First-principles data

At the DFT (PBEsol) level, a (001) thin film of CoPt (parent-cubic {311} orientation, with a thickness of about 9 Å) shows a lattice constant a of 2.665 Å, a lattice parameter b of 8.779 Å, a mean nearest-neighbor separation of 2.529 Å and a thickness d from the bottommost to the topmost atom of 7.345 Å.

At the DFT (PBEsol) level, corundum-type In₂O₃ shows a lattice constant a of 5.507 Å, a cell length c of 14.52 Å, a ρ of 7.254 g/cm³, a mean nearest-neighbor separation of 2.129 Å and a minimum nearest-neighbour distance of 2.129 Å. When it is measured, a = 5.487, c = 14.51 Å (α, corundum) and the density is 7.3115 g/cm³ (α, corundum).

At the DFT (PBE) level, GeSi₂O₆ [C2] shows a lattice constant a of 8.803 Å, a lattice parameter b of 4.999 Å, a cell length c of 5.572 Å and an angle between the a and c axes of the conventional cell of 90.66 deg.

At the DFT (PBEsol) level, a magnesium-on-indium substitution (Mg(In)) (site 1 of 2) in In₂GaAlSb₄ [P3m1] (at a (0001) biaxial strain of -2.4% (ordered structure's axes), site fraction 1/8) shows a lattice constant a of 4.356 Å, a cell length c of 14.92 Å, a ⟨d⟩ from the doped site to its 4 NNs of 2.730 Å and a volumetric strain based on volume per atom of 0.180 %.

According to DFT (PBE), HgAl₂Se₄ [I4₁/amd] has a lattice constant a of 7.778 Å and a cell length c of 11.00 Å.

According to rev-vdW-DF2, As substituting for Te in WSeTe [Pnnm] (1 in 8) has a lattice constant a of 5.885 Å, a lattice parameter b of 13.60 Å, a cell length c of 3.399 Å, a ⟨d⟩ from the doped site to its 3 NNs of 2.574 Å and a volumetric strain based on volume per atom of -1.847 %.

According to DFT (PBEsol), a lead-on-copper substitution (Pb(Cu)) in AuCuO [Cmme] (1 out of 8) (remark: doubtful) has a lattice constant a of 6.557 Å, a lattice parameter b of 6.752 Å and a volumetric strain based on volume per atom of 4.407 %.

According to DFT (PBEsol), Ga₂AlN₃ [Immm] has a lattice constant a of 2.947 Å, a lattice parameter b of 4.166 Å and a cell length c of 8.844 Å.

According to DFT (r2SCAN), a germanium-on-phosphorus substitution (Ge(P)) (site 1 of 4) in PtSn₃P₂ [P1] (12.5% Ge substitution) has a lattice constant a of 5.433 Å, a lattice parameter b of 6.098 Å, a cell length c of 8.907 Å, a ⟨d⟩ from the doped site to its 4 NNs of 2.584 Å and a volumetric strain based on volume per atom of 0.788 %.

According to DFT (PBEsol), a 2D sheet of Zr₂Sn₂S₅Se₃ has a lattice constant a of 6.494 Å, a lattice parameter b of 7.312 Å, a mean nearest-neighbor separation of 2.558 Å, a thickness d from the bottommost to the topmost atom of 3.164 Å and an average distance from Sn to its 6 nearest neighbors of 2.631 Å.

According to DFT-LDA, a zinc-on-platinum substitution (Zn(Pt)) in orthorhombic PtSi (12.5% Zn substitution) has a lattice constant a of 5.551 Å, a lattice parameter b of 3.600 Å, a cell length c of 5.910 Å, a ⟨d⟩ from the doped site to its 10 NNs of 2.630 Å and a volumetric strain based on volume per atom of 0.012 %.

At the PBE+D3(BJ) level, an antimony-on-tin substitution (Sb(Sn)) in 2H-SnS₂ (biaxial ε_∥ = -1.6% on (0001), doping level 1/18) shows a lattice constant a of 3.609 Å, a cell length c of 5.883 Å, a ⟨d⟩ from the doped site to its 6 NNs of 2.608 Å and a volumetric strain based on volume per atom of -0.061 %.

According to DFT (PBEsol), Fe₅ZnO₈ [F4̄3m] (remark: not the ground state) has a lattice constant a of 8.072 Å, a ρ of 5.968 g/cm³, a mean nearest-neighbor separation of 1.914 Å and an average distance from Fe to its 4 nearest neighbors of 1.917 Å.

According to rev-vdW-DF2, a gallium-on-cadmium substitution (Ga(Cd)) in CdCl₂ [C2/m] (1 out of 12) has a lattice constant a of 6.667 Å, a lattice parameter b of 3.850 Å, a cell length c of 6.217 Å, a ⟨d⟩ from the doped site to its 6 NNs of 2.635 Å and a volumetric strain based on volume per atom of -0.211 %.

According to DFT (PBEsol), an indium-on-tin substitution (In(Sn)) (site 1 of 4) in Sn₄Ge₉Si₃ [P3m1] (25% In substitution) has a lattice constant a of 4.098 Å, a cell length c of 27.47 Å, a ⟨d⟩ from the doped site to its 4 NNs of 2.634 Å and a volumetric strain based on volume per atom of -0.308 %.

According to DFT (PBE), TaWMo₂ [Fm3̄m] has a lattice constant a of 6.400 Å.

According to DFT-LDA, an arsenic-on-silicon substitution (As(Si)) (next to 4 Pt, 3 Si and 3 Zr) in ZrPtSi₂ [Pmn2₁] (25% As substitution) has a lattice constant a of 3.720 Å, a lattice parameter b of 5.816 Å, a cell length c of 6.253 Å, a ⟨d⟩ from the doped site to its 10 NNs of 2.866 Å and a volumetric strain based on volume per atom of 8.355 %.

According to DFT (PBEsol), W2MoCrN4 [Cm] has a lattice constant a of 7.399 Å, a lattice parameter b of 2.828 Å and a cell length c of 7.388 Å.

According to DFT (PBEsol), a cadmium-on-indium substitution (Cd(In)) in hexagonal InN (5.56% Cd substitution) has a lattice constant a of 3.539 Å, a cell length c of 5.730 Å, a ⟨d⟩ from the doped site to its 4 NNs of 2.234 Å and a volumetric strain based on volume per atom of 0.265 %.

At the DFT (PBEsol) level, a nitrogen-on-sulfur substitution (N(S)) (4-fold site) in covellite CuS [P6₃/mmc] (16.7% N substitution) shows a lattice constant a of 3.633 Å, a cell length c of 15.85 Å, a ⟨d⟩ from the doped site to its 4 NNs of 2.042 Å and a volumetric strain based on volume per atom of -7.801 %.

At the DFT (PBEsol) level, a gallium-on-magnesium substitution (Ga(Mg)) in MgZnO₂ [P6̄m2] (1 out of 8) shows a lattice constant a of 3.479 Å, a cell length c of 4.322 Å, a ⟨d⟩ from the doped site to its 5 NNs of 1.989 Å and a volumetric strain based on volume per atom of 1.193 %.

At the DFT (PBE) level, GaAlSb2 [R3m] shows a lattice constant a of 4.400 Å and a cell length c of 21.53 Å.

According to DFT (PBE), Ga₃Al₂InN₃P₃ [P31m] has a lattice constant a of 6.178 Å and a cell length c of 5.922 Å.

At the DFT (r2SCAN) level, an aluminum-on-indium substitution (Al(In)) (4-fold site) in tetragonal InTe [I4/mcm] (25% Al substitution) shows a lattice constant a of 8.605 Å, a cell length c of 7.000 Å, a ⟨d⟩ from the doped site to its 4 NNs of 2.654 Å and a volumetric strain based on volume per atom of -2.831 %.

At the DFT (PBE) level, Ni₃Cu₂Al₅ [P4/mmm] shows a lattice constant a of 2.906 Å, a cell length c of 14.88 Å, a ρ of 5.789 g/cm³, a mean nearest-neighbor separation of 2.516 Å and a minimum nearest-neighbour distance of 2.489 Å.

According to DFT (r2SCAN), In6P2As3Sb [Cm] has a lattice constant a of 18.80 Å, a lattice parameter b of 4.325 Å, a cell length c of 8.665 Å, a ρ of 5.316 g/cm³, a mean nearest-neighbor separation of 2.610 Å and an angle between the a and c axes of the conventional cell of 103.3 deg.

According to DFT (r2SCAN), a bismuth-on-tin substitution (Bi(Sn)) in NaSnP [P6₃mc] (1 out of 8) has a lattice constant a of 3.935 Å, a cell length c of 11.64 Å, a ⟨d⟩ from the doped site to its 3 NNs of 2.677 Å and a volumetric strain based on volume per atom of 1.677 %.

At the r²SCAN+rVV10 level, an arsenic-on-selenium substitution (As(Se)) (site 1 of 3) in Sn₂Ge₂SSe₃ [Pm] (16.7% As substitution) shows a lattice constant a of 4.398 Å, a lattice parameter b of 3.905 Å, a cell length c of 11.39 Å, a ⟨d⟩ from the doped site to its 3 NNs of 2.801 Å and a volumetric strain based on volume per atom of -1.970 %.

At the DFT (PBEsol) level, ZrTiO₄ [C2/m] shows a lattice constant a of 10.85 Å, a lattice parameter b of 3.878 Å, a cell length c of 7.756 Å, a ρ of 4.429 g/cm³, a mean nearest-neighbor separation of 1.959 Å and an angle between the a and c axes of the conventional cell of 111.1 deg. In the lab, ZrTiO4 (orthorhombic, Pbcn) shows a density of 5.15 g/cm³ (theoretical density from unit cell).

At the DFT (PBEsol) level, a (001) film of ZnWO4 (about 7 Å thick) shows a lattice constant a of 4.671 Å, a lattice parameter b of 5.717 Å, a mean nearest-neighbor separation of 1.851 Å and a thickness d from the bottommost to the topmost atom of 6.784 Å.

At the DFT (PBEsol) level, a manganese-on-lithium substitution (Mn(Li)) in LiNO₃ [R3̄c] (1 out of 8) shows a lattice constant a of 4.691 Å, a cell length c of 15.01 Å, a ⟨d⟩ from the doped site to its 6 NNs of 2.129 Å and a volumetric strain based on volume per atom of 0.948 %.

At the DFT (PBEsol) level, K substituting for Ba in Ba2BiTaO6 [R-3] (1 in 6) shows a lattice constant a of 6.027 Å, a cell length c of 14.61 Å, a ⟨d⟩ from the doped site to its 9 NNs of 2.987 Å and a volumetric strain based on volume per atom of -1.494 %.